First-principles data

crystal  symmetry  case  functional  remark  result
OH⁺ + Os(OH)₂ + 2e⁻ fragmentation channel of gas-phase Os(OH)₃ under electron impact  -  -  ωB97M-V//ωB97X-D3(BJ)  not checked against measurements; includes a large, rough spin-orbit shift; a ground state's spin is unsure  Eth (thermochemical, 0 K) 16.38 eV
HfO₄Zr  Pc  Si–H defect pair (Si_Hf–Hᵢ), polar orthorhombic phase, Hf and Zr in alternate (001) planes, charge +1, C1 symmetry, local vibrational mode: the 2nd highest of 2, a bend or wag of H across its bond to O  HSE06 at r2SCAN's lattice  the structure may be metastable in r2SCAN  harmonic vibrational frequency 1188 cm-1
alpha-quartz O₂Si  -  Zr dopant on a Si site (Zr_Si), charge -1, spin 1/2, about C2 symmetry, nucleus: O with 2 Si at 1.61 to 1.62 Å, 3.52 Å from the atom with the most spin, mean of 2 alike  r2SCAN on HSE06 geometries  a lower, rearranged state exists; in a test radical the isotropic part was over 25% off the all-electron value  isotropic hyperfine interaction with the oxygen-17 nucleus -14.1 MHz; ¹⁷O dipolar hyperfine coupling T (A∥ = a_iso + 2T) -0.67 MHz
SiO₂ on polar GaN surfaces  -  Ga dangling bond (backed by three N) (charge 0; spin moment 1 μB; 0.6 Å into the GaN from the interface at the Ga face (0001) of GaN; nearest its centre are Ga at 0.0 Å, N at 2.0 Å and N at 2.0 Å) in a stack  PBEsol on HSE06 geometries  atoms' shifts narrowly missed their lab check; one small model of the interface  change in Ga 2p binding energy on introducing the defect (initial-state model, 2-atom average at 3.3 Å from the defect centre) 0.00 eV; defect-induced N 1s BE shift in the initial-state approximation (one atom, 3.3 Å from the defect center) 0.02 eV; defect-induced O 1s BE shift in the initial-state approximation (one atom, 3.6 Å from the defect center) 0.11 eV
wurtzite-structure Al₀.₆₇Sc₀.₃₃N with 12.5% of its cation sites occupied by B  -  stress-free, one quasi-random Al26Sc16B6N48 cell  r2SCAN+rVV10  the same calculation in HSE06 missed its lab check  theoretical VBM–CBM gap (counting any defect levels) 2.58 eV
InGaZnO₄ in a low-density amorphous state at 5.24 g/cm³  -  Ga atom (neighbours O at 1.80, 1.82 and 1.84 Å; H at 1.70 Å; nearest metal Ga at 3.11 Å; 1.7 Å from the defect) at an O vacancy holding one H (charge +1; as H on metal; the missing O was bonded to 2 Ga and 2 Zn; nearest metals Ga at 1.8 Å, Ga at 1.9 Å, Zn at 2.6 Å, Zn at 3.3 Å and Zn at 3.6 Å)  r2SCAN meta-GGA  not checked against measurements; a learned potential made the glass; without the cell's charged background, about 0.2 eV higher per unit of positive charge; with the core hole its sign may differ  initial-state contribution to the Ga 1s binding energy shift from the average over Ga atoms in the defect-free film 0.48 eV; Ga 1s binding energy shift in the initial-state approximation, relative to the same atom without the defect 0.49 eV
monoclinic HfO₂  -  Ca–N defect pair (Ca_Hf–N_O), charge +2, at a 3-fold site of O, C1 symmetry, local vibrational mode: the highest of 2  HSE06 at r2SCAN's lattice  its lab check passed, but had no case like this  harmonic vibrational frequency 1152 cm-1
Ge(100)-(2×1):H,OH (one of each per dimer, OH at the same end of every dimer in a row)  -  band of the rock of CH3 bonded to Si (mixed with the antisymmetric Si-C stretch of CH3 bonded to Si; the 3rd highest in wavenumber of 3 such; 3 modes per cell) at the reacting site after the step O-H* + SiMe3(NMe2) → O-SiMe3* + HNMe2, 1.3 nm² cell  rev-vdW-DF2  the product may have lower forms  intensity-weighted band center in the harmonic approximation 670 cm-1
Mo  Im-3m  S_Mo at the 1/2⟨111⟩ screw dislocation, Burgers vector 1/2⟨111⟩, line along ⟨111⟩, one defect per 8.1 Å of line  DFT (PBEsol)  -  S nearest-neighbour distance at the dislocation core 2.55 angstrom; Löwdin atomic charge of S at the dislocation core -0.08 e; separation between the most favourable binding site and the centre of the dislocation core 1.7 angstrom; excess Voronoi volume of its most stable site in the clean dislocation core 3.3 %
amorphous In-Ga-Zn oxide (In:Ga:Zn = 3:1:2)  -  O atom (neighbours Ga at 1.83 Å (which has 5 O), In at 2.08 Å (4 O), In at 2.18 Å (6 O); 3.08 Å from the defect) at an O vacancy (charge +1; the missing O was bonded to 4 In; nearest metals In at 1.9 Å, In at 2.2 Å, In at 2.3 Å, In at 2.4 Å and Ga at 3.4 Å)  r2SCAN meta-GGA  a learned potential made the glass; it may ionize in a larger cell  Ns↑ − Ns↓ in the atom's PAW sphere 0.004 electrons; p component of the local spin magnetization in the PAW sphere 0.064 electrons
Ru (0001), bare  -  reaction HfCp2Cl2 → Hf(C5H5)2Cl* + Cl* (HfCp2Cl2 = dichlorobis(cyclopentadienyl)hafnium) at a full inhibitor layer of acetic acid (bound by AcOH → C2H3O2* + ½ H2; 7.6 per nm²), less one molecule per cell,, 1.57 nm² cell, gas at 10 Pa  transition-state theory on optB88-vdW//r2SCAN+rVV10  not checked against measurements; a product has no bond to the surface, and might desorb; an unconfirmed saddle; the product can fall back, so it assumes a further step that takes 1 s; with estimated vibrations  lg(r_net / s⁻¹) per site, competing pathways excluded, T = 150 °C -16.3; lg(r_net / s⁻¹) per site, competing pathways excluded, T = 250 °C -13.7; lg(r_net / s⁻¹) per site, competing pathways excluded, T = 350 °C -13.3
molecular O₂ interstitial defect in amorphous InZnO (In/Zn = 1/5)  -  charge -2, as a peroxide ion, with O bonded to Zn at 2.30 Å, Zn at 2.38 Å, In at 2.63 Å, and O bonded to Zn at 1.95 Å, Zn at 2.13 Å, In at 2.25 Å  r2SCAN meta-GGA  a learned potential made the glass; in a larger cell the conduction band may take its electrons  r(O–O) 1.496 angstrom; highest harmonic wavenumber of the defect with the host atoms frozen 828 cm-1; average Bader charge of those O atoms -0.73 e
amorphous SiO2 on amorphous InGaZnO4 (model 2)  -  O atom (bonded to 1 H at 0.97 Å, 2 Zn at 1.99 to 2.02 Å and 1 In at 2.28 Å; bonded to the added H; 1.0 Å into the amorphous InGaZnO4 from the interface) at interstitial H (charge +1; 0.1 Å into the amorphous InGaZnO4 from the interface) in a stack  HSE06 ΔSCF  atoms' shifts narrowly missed their lab check; one small model of the interface  O 1s CLS vs. mean BE inside defect-free a-InGaZnO₄ 2.71 eV
reaction SiH₃(NH₂)(g) + e⁻ → SiH₃⁺(g) + NH₂⁻(g) + e⁻  -  -  B2GP-PLYP-D3(BJ)//ωB97X-D3(BJ)  not checked against measurements  Eth (thermochemical, 0 K) 11.68 eV
Σ5 (110)/(7-10)[001] asymmetric tilt grain boundary in bcc W  -  -  r2SCAN meta-GGA  not checked against measurements  W_sep 4.94 J m⁻²
O interstitial in a metal–insulator–metal stack of amorphous SiO₂ with Pt(111) electrodes  -  2.0 Å from the electrode's outer plane at interface 1, 9.9×10¹³ per cm²  r2SCAN meta-GGA  one site in one model  Bader electrons gained by the electrode from the defect -0.91; nearest-neighbour distance of the O atom (O–Si) 1.64 angstrom; Bader partial charge of O -1.27 e
amorphous Al₂O₃ surface with an OH density of 7.2 nm⁻²  -  reaction Ru(tmm)(CO)3 → Ru(tmm)(CO)2* + CO (Ru(tmm)(CO)3 = tricarbonyl(trimethylenemethane)ruthenium) at a full inhibitor layer of butylphosphonic acid (bound by BuPO3H2 + OH* → PC4H10O3* + H2O; 5.4 per nm²), 1.11 nm² cell, gas at 10 Pa  transition-state theory on rev-vdW-DF2//r2SCAN+rVV10  not checked against measurements; a structure isn't fully relaxed; a surface atom is drawn up, over an unknown barrier; from a constrained structure, not a true saddle; one patch of a glass that a learned potential made; the final products' energy is unknown; the reference layer relaxed to a lower form; the slab has a lower form; with estimated vibrations  lg(r_net / s⁻¹) per site, competing pathways excluded, T = 150 °C -183.3; lg(r_net / s⁻¹) per site, competing pathways excluded, T = 250 °C -148.4; lg(r_net / s⁻¹) per site, competing pathways excluded, T = 350 °C -124.6
Al substituting for Mo at the coincidence interface of tetragonal MoSi2(110) with Ti-terminated TiN(111)  -  one solute atom per 0.71 nm², matched at 4:9 surface cells, rotated by 0.1°, TiN strained by 0.9% and 0.6%  r2SCAN meta-GGA  not checked against measurements; an idealized interface, with no sites tried inside the TiN; the conductor would break within itself first  energy change on moving a substitutional solute atom from bulk MoSi₂ to the TiN fracture surface -2.45 eV
a-InGaZnO (In:Ga:Zn = 1:1:2)  -  O atom (bonded to 1 In, 1 Ga and 1 Zn; 3.01 Å from the defect) at an O vacancy (charge 0; the missing O was bonded to 1 In, 1 Ga and 2 Zn; nearest metals Zn at 1.6 Å, Zn at 1.7 Å, In at 2.1 Å, Ga at 2.9 Å and Ga at 3.7 Å)  r2SCAN meta-GGA  not checked against measurements; a learned potential made the glass; includes a lasting rearrangement of the glass; with the core hole its sign may differ  initial-state contribution to the O 1s binding energy shift from the average over O atoms in the defect-free film -0.49 eV; O 1s binding energy shift in the initial-state approximation, relative to the same atom without the defect 0.23 eV
Sn-on-Zn substitutional defect near the amorphous Al₂O₃/amorphous InGaZn₄O₇ heterointerface  -  0.3 Å into the amorphous InGaZn4O7 from interface 1  HSE06 hybrid DFT  one site in one model; one charge is only metastable; the glass itself may hold the carrier; this method missed its lab check  Et − Ev (+2/+1), a-InGaZn₄O₇ 2.83 eV; Et − Ev (+2/0), a-InGaZn₄O₇ 2.55 eV
gas-phase protolysis Pt(acac)2 + CH3OH → Pt(CH3O)(acac) + Hacac  -  Hacac: acetylacetone (enol), acac: acetylacetonate  collision-limit rate theory on ωB97M-V//ωB97X-D3(BJ)  this method missed its lab check on rates; no saddle was found, and the real rate may be far lower  base-10 logarithm of an upper limit to the limiting high-pressure rate constant k∞ in cm³ molecule⁻¹ s⁻¹ at 100 °C -34.5; base-10 logarithm of an upper limit to the limiting high-pressure rate constant k∞ in cm³ molecule⁻¹ s⁻¹ at 200 °C -28.5; base-10 logarithm of an upper limit to the limiting high-pressure rate constant k∞ in cm³ molecule⁻¹ s⁻¹ at 300 °C -24.6; base-10 logarithm of an upper limit to the limiting high-pressure rate constant k∞ in cm³ molecule⁻¹ s⁻¹ at 400 °C -21.9
the aqueous cleavage of the Si-C bond of Si(OH)3-CH3 (a cluster model of a low-k organosilicate) by two HF  -  3 further explicit waters, etchant at 1 mol/L, its parts already together, associative path  PBE0-D3(BJ)/SMD//B3LYP-D4  this method missed its lab check; the change with temperature is unreliable  log10 of the reaction rate per bond in 1/s from the Eyring equation at 80 °C with the preassociated etchant complex at 1 M -13.2
ferroelectric LiO₃Ta  R3c  interstitial Mo (Moᵢ)  r2SCAN with HSE06 band edges  a lower state may be missing; a further charge may be stable; the guest may have taken a host atom's site  most positive stable charge state 6 e
pair of neutral Kr and Cd atoms in vacuum  -  lowest electronic state found, positive if the Cd end is positive  scalar-relativistic r2SCAN  -  dipole at 0.7 Å internuclear separation -4.09 D; dipole at 0.8 Å internuclear separation -3.03 D; dipole at 0.9 Å internuclear separation -2.63 D; dipole at 1 Å internuclear separation -2.84 D; dipole at 1.1 Å internuclear separation -3.21 D; dipole at 1.2 Å internuclear separation -3.60 D
gaseous CoF2  -  -  PBE0-D3(BJ)  -  static dipole moment 0.00 D; ε_HOMO -8.89 eV; theoretical ε_LUMO − ε_HOMO 4.93 eV; zero-point energy (ZPE) 10.2 kJ mol⁻¹; S⦵ at 298 K 261 J/(mol K)
pair of neutral Au atoms in vacuum  -  lowest electronic state found, spin-unrestricted  scalar-relativistic r2SCAN  -  net number of unpaired electrons at 0.5 Å 0.00; net number of unpaired electrons at 0.6 Å 0.00; net number of unpaired electrons at 0.7 Å 0.00; net number of unpaired electrons at 0.8 Å 0.00; net number of unpaired electrons at 0.9 Å 0.00; net number of unpaired electrons at 1 Å 0.00
H at an interstitial site in amorphous In-Zn oxide (In:Zn = 1:1 at. ratio)  -  mean over sites  HISS + transition-state theory with r2SCAN prefactors  a learned potential made the glass; not checked against measurements; in r2SCAN it would probably ionise first at some sites; a larger cell would probably lower r2SCAN's barrier at some sites  log10 of the hop rate (s⁻¹) for the lowest-barrier H jump between metal atoms, charge state -1, 100 °C 1.5; log10 of the hop rate (s⁻¹) for the lowest-barrier H jump between metal atoms, charge state -1, 250 °C 4.8; log10 of the hop rate (s⁻¹) for the lowest-barrier H jump between metal atoms, charge state -1, 400 °C 6.5
cubic Laves phase CaPd₂  -  r2SCAN structure  r2SCAN meta-GGA  -  ballistic conductance per unit area across the (001) plane 0.469 ×10¹⁵ S/m²; ballistic conductance per unit area across the (110) plane 0.471 ×10¹⁵ S/m²; ballistic conductance per unit area across the (111) plane 0.461 ×10¹⁵ S/m²
hydrogenated amorphous silicon carbonitride (a-SiCN:H, 39 at.% H, Si₃₆N₂₂C₂₈H₅₄ cell)  -  reaction Si-N + CH3OH → Si-OCH3 + H-N of one molecule with one Si-N bond, at the bond with the lowest transition state found  rev-vdW-DF2 on r2SCAN+rVV10 geometries  barely checked against measurements; the glass is a bond-switching model; probably about 0.2 eV too low, to judge by coupled cluster on molecules; the attacked bond doesn't fully break  ΔE‡ relative to the molecule's lowest minimum beside the bond 0.94 eV
the aqueous equilibrium [In(H2O)6]³⁺ + C5H7NO4²⁻ ⇌ [In(C5H7NO4)(H2O)3]⁺ + 3 H2O  -  ligand, in any protonation state: L-glutamate  LC-ωPBE-D3(BJ)/SMD//B3LYP-D4 with no outer waters  the same calculation in ωB97M-V/SMD missed its lab check; the method's mean absolute error on like measurements is 8.8 log units  log10 of the stability constant at 25 °C 30.8
I₃La₃Ru  P2₁/m  r2SCAN structure, axes b < a < c  r2SCAN + Boltzmann transport with a constant mean free path  this method missed its lab check; without dispersion, so weakly bound layers or chains may lie too far apart; its Fermi surface is small, so slight doping could change this greatly; it has a gap, or nearly one, in some functional, so may be no metal; so anisotropic that a polycrystal's value can lie far from the mean  ordinary ⟨RH⟩ (295 K, B → 0, orientation average) 427 ×10⁻¹⁰ m³/C
4H-SiC  P63mc  W on Si's site, 4H polytype, charge +1, spin 1/2, on the quasi-cubic site of Si, about Cs symmetry, nucleus: Si with 4 C at 1.87 to 1.90 Å, 3.09 Å from the atom with the most spin  PBEsol on HSE06 geometries  the isotropic part lacks core polarization  ²⁹Si a_iso -77.5 MHz; ²⁹Si anisotropic hyperfine parameter b (with A∥ = a + 2b) -3.65 MHz